Computed values

## LaPd2Ga (Pnma)
DFT-r2SCAN results
net moment: 0.00 μB/atom